Simulation summary

Formula, Space group, System, Functional, Remark, Surface energy [J/m²]
rhombohedral SbScSe₄Tl₂(011̄8), No. 166, -, r2SCAN+rVV10, -, 0.40
Sc2InGe2, P4/mbm, (110) surface, r²SCAN, -, 0.84
orthorhombic platinum tin telluride PtSnTe(010), No. 29, -, r2SCAN+rVV10, -, 0.74
M'-gadolinium tantalate(111̄), -, -, r2SCAN+rVV10, -, 1.13
orthorhombic intermetallic Fe₃Co₅(110), No. 65, -, r²SCAN, -, 2.77
orthorhombic hafnium tantalum silicide HfTa₃Si₂(110), No. 42, -, r²SCAN, -, 2.54
cubic terbium nickel oxide Tb₂Ni₂O₇(110), No. 227, spin-restricted, r²SCAN, may be polar, 1.45
rhombohedral magnesium mercury telluride MgHgTe₂(011̄5), No. 166, -, r2SCAN+rVV10, perhaps lowered by a distortion, 0.26